Computed values

[r2SCAN] GdLuHg2 [P4/mmm]: number of electrons in occupied 4f states per Lu atom = 14, centroid of the occupied Lu 4f PDOS (E_F = 0) = -5.70 eV, number of electrons in occupied 5d states per Hg atom = 9.8, centroid of the occupied Hg 5d PDOS (E_F = 0) = -7.80 eV